Calculated properties

## ZrNiZn2 (space group No. 63)
r2SCAN results
remark: metallic, and in good metals electrons carry most of the heat
bulk modulus divided by modulus of rigidity: 2.98
longitudinal sound velocity: 5.00 km s⁻¹
transverse sound velocity: 2.41 km s⁻¹
mean sound velocity vm: 2.71 km s⁻¹
T_Debye: 327 K
minimum lattice thermal conductivity κ_min: 0.90 W/mK

## IrPdAs (space group No. 129)
r2SCAN results
remark: metallic, and in good metals electrons carry most of the heat
bulk modulus divided by modulus of rigidity: 5.86
longitudinal sound velocity: 4.10 km s⁻¹
transverse sound velocity: 1.53 km s⁻¹
mean sound velocity vm: 1.73 km s⁻¹
T_Debye: 205 K
minimum lattice thermal conductivity κ_min: 0.63 W/mK

## Ti6CoRh (space group No. 139)
r2SCAN results
remark: metallic, and in good metals electrons carry most of the heat
bulk modulus divided by modulus of rigidity: 2.02
longitudinal sound velocity: 6.20 km s⁻¹
transverse sound velocity: 3.38 km s⁻¹
mean sound velocity vm: 3.77 km s⁻¹
T_Debye: 450 K
minimum lattice thermal conductivity κ_min: 1.2 W/mK

## La4ON3 (space group No. 221)
r2SCAN results
remark: metallic, and in good metals electrons carry most of the heat
bulk modulus divided by modulus of rigidity: 1.86
longitudinal sound velocity: 5.72 km s⁻¹
transverse sound velocity: 3.20 km s⁻¹
mean sound velocity vm: 3.57 km s⁻¹
T_Debye: 404 K
minimum lattice thermal conductivity κ_min: 0.98 W/mK

## beryllium bromide (space group No. 72)
r2SCAN+rVV10 results
bulk modulus divided by modulus of rigidity: 1.63
longitudinal sound velocity: 2.48 km s⁻¹
transverse sound velocity: 1.44 km s⁻¹
mean sound velocity vm: 1.60 km s⁻¹
T_Debye: 160 K
minimum lattice thermal conductivity κ_min: 0.34 W/mK

## SrMg2Zn (space group Cmcm)
r2SCAN results
remark: metallic, and in good metals electrons carry most of the heat
bulk modulus divided by modulus of rigidity: 1.97
longitudinal sound velocity: 4.07 km s⁻¹
transverse sound velocity: 2.24 km s⁻¹
mean sound velocity vm: 2.50 km s⁻¹
T_Debye: 249 K
minimum lattice thermal conductivity κ_min: 0.53 W/mK

## Sr5(AsO4)3F (space group No. 176)
r2SCAN results
bulk modulus divided by modulus of rigidity: 2.12
longitudinal sound velocity: 5.23 km s⁻¹
transverse sound velocity: 2.81 km s⁻¹
mean sound velocity vm: 3.14 km s⁻¹
T_Debye: 377 K
minimum lattice thermal conductivity κ_min: 0.98 W/mK

## CuIn3P2Te2 (space group No. 115)
r2SCAN+rVV10 results
bulk modulus divided by modulus of rigidity: 2.26
longitudinal sound velocity: 4.21 km s⁻¹
transverse sound velocity: 2.22 km s⁻¹
mean sound velocity vm: 2.48 km s⁻¹
T_Debye: 244 K
minimum lattice thermal conductivity κ_min: 0.53 W/mK